DFT results

| Formula | System | Method | Remark | Lattice thermal conductivity perpendicular to the c axis at 300 K [W/(m·K)] | Lattice thermal conductivity along the c axis at 300 K [W/(m·K)] |
|---|---|---|---|---|---|
| 4H-SiC | F_C, 4H polytype, hexagonal (h) C site, charge +1, F relaxed off the site, no free-carrier scattering, 1e20 defects/cm³ | r2SCAN + T-matrix and Boltzmann transport | this method missed its lab check on dopants that give free carriers; the defect's scattering is probably a little low | 172 | 148 |